First-principles data

With rev-vdW-DF2, we obtain for substitutional As on the Te site (2-fold site) in a sheet of GeTe (1 in 16) (remark: doubtful: it includes the strain energy of another functional's geometry) a ΔE_sub of 0.78 eV.

With GGA-PBEsol, we obtain for substitutional Pt on the Pd site in cubic Pd₂AgZn [Fm3̄m] (1 in 16) a ΔE_sub of 0.19 eV.

With SevenNet-0 (machine-learned potential), we obtain for substitutional Mn on the Ge site in L12 Fe₃Ge (1 in 8) a ΔE_sub of 0.93 eV.

With r²SCAN+SOC, we obtain for substitutional Ir on the Ru site in tetragonal Nb₆MoRu [I4/mmm] (1 in 4) a ΔE_sub of -0.64 eV.

Calculations on substitutional F on the C site in monoclinic Zr₂C [C2/m] (1 in 12) with r²SCAN yield a ΔE_sub of -1.21 eV.

With GGA-PBEsol, we obtain for substitutional Hf on the Nb site in hexagonal Nb₂CrFe₃ [P6₃/mmc] (1 in 12) a ΔE_sub of -0.25 eV.

With DFT-LDA, we obtain for Cu substituting for Pt in Y2PtSi3 [P6/mmm] (1 in 4) a ΔE_sub of 1.66 eV.

With SevenNet-l3i5 (machine-learned potential), we obtain for substitutional N on the O site in cubic PuO₂ [Fm3̄m] (1 in 16) a ΔE_sub of 3.66 eV.

Calculations on substitutional Sb on the Ge site in monoclinic In₂SnGeTe₄ [P2/m] (1 in 4) with r²SCAN yield a ΔE_sub of -0.10 eV.

With SevenNet-l3i5 (machine-learned potential), we obtain for substitutional W on the Nb site (site 1 of 2) in orthorhombic ZrNb₂VN₄ [Pmm2] (1 in 8) a ΔE_sub of 2.37 eV.

Calculations on substitutional Mg on the Cu site in stannite-type Cu₂CdSnTe₄ (1 in 8) with PET-OMat-S (machine-learned potential) yield a ΔE_sub of -1.09 eV.

With r²SCAN, we obtain for substitutional Cd on the Ag site in tetragonal AgCu₂MnSe₄ [I4̄2m] (1 in 4) (remark: doubtful: it includes the strain energy of another functional's geometry) a ΔE_sub of -1.41 eV.

Calculations on substitutional Hf on the Ta site (14-fold site) in tetragonal Ta₈V [I4/mmm] (1 in 24) with r²SCAN yield a ΔE_sub of 0.35 eV.

Calculations on substitutional I on the Te site in hexagonal Sc₁₀Sb₃Te₃ [P6̄2m] (1 in 6) with GGA-PBEsol yield a ΔE_sub of 1.25 eV.

Calculations on substitutional Cu on the Rh site in tetragonal Mg₃TiRh₄ [P4/mmm] (1 in 16) with HSE yield a ΔE_sub of 1.05 eV.

Calculations on V substituting for Ru in CsCl-type RuSi [Pm-3m] (1 in 16) with BEEF-vdW (remark: doubtful: it includes the strain energy of another functional's geometry) yield a ΔE_sub of 1.17 eV.